First-principles data

pristine (100) surface of TiN, reaction MoCl5 → MoCl4* + Cl* at a full inhibitor layer of hexanethiol (bound by HexSH → C6H13S* + ½ H2; 5.6 per nm²), less one molecule per cell,, 1.78 nm² cell by r2SCAN+rVV10 (remark: not checked against measurements; from a constrained structure, not a true saddle; the inhibitors move aside, over an unknown barrier; the top may be a constrained point on the way into the layer) => TS energy relative to separated reactants -0.93 eV, change in transition-state energy on inhibition, inhibited minus uninhibited, most favourable site on each surface 4.70 eV